Formula	Space group	Method	Effective mass of electrons [m₀]
cubic AuF₆Na₂Y	Fm3̄m	PBEsol+SOC	0.61